Calculated properties

formula, system, functional, remark, result
a-InGaZnO (In:Ga:Zn = 2:1:2), "Zn atom (bonded to 4 O; 3.29 Å from the defect) at an O vacancy holding one H (charge -1; as H on metal; the missing O was bonded to 2 In and 2 Zn; nearest metals Zn at 2.0 Å, In at 2.1 Å, In at 2.3 Å, Zn at 2.4 Å and Ga at 2.7 Å)", r2SCAN meta-GGA, "such values missed their lab check; a learned potential made the glass; it may ionize in a larger cell; metals trap two of the electrons, and in HSE06 such forms are almost never as stable as charge +1", nuclear quadrupole coupling constant C_Q of ⁶⁷Zn 19.3 MHz; η (EFG) 0.85
InGaZnO4 in the amorphous phase, "Zn atom (bonded to 4 O; 1.94 Å from the defect) at an O vacancy (charge +2; the missing O was bonded to 2 Ga and 1 Zn; nearest metals Ga at 1.6 Å, Zn at 1.9 Å, Zn at 2.5 Å, Ga at 2.8 Å and Zn at 3.1 Å)", HSE06 on r2SCAN geometries, such values missed their lab check; a learned potential made the glass; includes a lasting rearrangement of the glass, nuclear quadrupole coupling constant C_Q of ⁶⁷Zn -20.8 MHz
a-InZnO (In:Zn = 1:3), "Zn atom (bonded to 3 O at 1.89 to 1.94 Å), quenched structure 2, no defects", HSE06 on r2SCAN geometries, such values missed their lab check; a learned potential made the glass, nuclear quadrupole coupling constant C_Q of ⁶⁷Zn 46.3 MHz
a-InGaZnO (In:Ga:Zn = 1:1:2), "Zn atom (bonded to 4 O; 3.95 Å from the defect) at an O vacancy holding one H (charge -1; as H on metal; the missing O was bonded to 2 Ga and 1 Zn; nearest metals Ga at 1.6 Å, Zn at 2.0 Å, In at 3.0 Å, Zn at 3.2 Å and Zn at 3.4 Å)", HSE06 on r2SCAN geometries, "such values missed their lab check; a learned potential made the glass; it may ionize in a larger cell; metals trap two of the electrons, and in HSE06 such forms are almost never as stable as charge +1; includes a lasting rearrangement of the glass", nuclear quadrupole coupling constant C_Q of ⁶⁷Zn -16.3 MHz
a-InGaZnO (In:Ga:Zn = 1:3:6), "Zn atom (bonded to 4 O; 3.53 Å from the defect) at an O vacancy (charge +2; the missing O was bonded to 1 Ga and 2 Zn; nearest metals Ga at 1.8 Å, Zn at 2.6 Å, Zn at 3.0 Å, Zn at 3.3 Å and Zn at 3.5 Å)", HSE06 on r2SCAN geometries, such values missed their lab check; a learned potential made the glass; includes a lasting rearrangement of the glass, nuclear quadrupole coupling constant C_Q of ⁶⁷Zn 21.3 MHz
amorphous In-Zn oxide (In:Zn = 1:5), "Zn atom (bonded to 4 O; 3.96 Å from the defect) at an O vacancy holding two H (charge +2; as one H on metal and a hydroxyl; the missing O was bonded to 3 In; nearest metals In at 2.1 Å, In at 2.2 Å, In at 2.9 Å, Zn at 3.5 Å and In at 3.6 Å)", LAK on r2SCAN geometries, such values missed their lab check; a learned potential made the glass, nuclear quadrupole coupling constant C_Q of ⁶⁷Zn -5.1 MHz
a-InZnO (In:Zn = 1:1), "Zn atom (bonded to 4 O; 3.92 Å from the defect) at interstitial H (charge +1; as a hydroxyl; nearest metals Zn at 2.3 Å, Zn at 2.5 Å, In at 2.6 Å, Zn at 2.9 Å and In at 2.9 Å)", r2SCAN meta-GGA, such values missed their lab check; a learned potential made the glass, nuclear quadrupole coupling constant C_Q of ⁶⁷Zn 34.2 MHz; η (EFG) 0.88
a-GaZnO (Ga:Zn = 1:2), "Zn atom (bonded to 4 O at 1.92 to 2.05 Å) (the lower in coupling of 2 such), quenched structure 2, no defects", r2SCAN meta-GGA, such values missed their lab check; a learned potential made the glass, nuclear quadrupole coupling constant C_Q of ⁶⁷Zn -19.9 MHz; η (EFG) 0.67
a-InGaZnO (In:Ga:Zn = 5:1:6), "Zn atom (bonded to 3 O; to 4 O without the defect; 1.83 Å from the defect) at an O vacancy (charge 0; the missing O was bonded to 2 In and 2 Zn; nearest metals In at 1.6 Å, Zn at 1.8 Å, Zn at 2.1 Å, In at 2.3 Å and Ga at 3.7 Å)", LAK on r2SCAN geometries, "such values missed their lab check; a learned potential made the glass; the sign means little, as η is near 1", nuclear quadrupole coupling constant C_Q of ⁶⁷Zn 27.4 MHz
amorphous In-Ga-Zn oxide (In:Ga:Zn = 1:1:4), "Zn atom (bonded to 4 O; 3.64 Å from the defect) at interstitial H (charge -1; as a hydroxyl; nearest metals Ga at 2.5 Å, Zn at 2.7 Å, In at 2.8 Å, Ga at 3.4 Å and Zn at 3.6 Å)", r2SCAN meta-GGA, "such values missed their lab check; a learned potential made the glass; metals trap two of the electrons, and in HSE06 such forms are almost never as stable as charge +1; includes a lasting rearrangement of the glass", nuclear quadrupole coupling constant C_Q of ⁶⁷Zn -17.8 MHz; η (EFG) 0.18
amorphous In-Ga-Zn oxide (In:Ga:Zn = 1:2:1), "Zn atom (bonded to 4 O; 3.87 Å from the defect) at interstitial H (charge +1; as a hydroxyl; nearest metals Zn at 2.4 Å, In at 2.6 Å, In at 2.6 Å, Ga at 2.9 Å and Ga at 3.0 Å)", r2SCAN meta-GGA, such values missed their lab check; a learned potential made the glass, nuclear quadrupole coupling constant C_Q of ⁶⁷Zn 27.2 MHz; η (EFG) 0.52
a-InGaZnO (In:Ga:Zn = 3:1:2), "Zn atom (bonded to 4 O at 1.92 to 2.29 Å), quenched structure 4, no defects", r2SCAN with semicore states, such values missed their lab check; a learned potential made the glass, nuclear quadrupole coupling constant C_Q of ⁶⁷Zn 36.1 MHz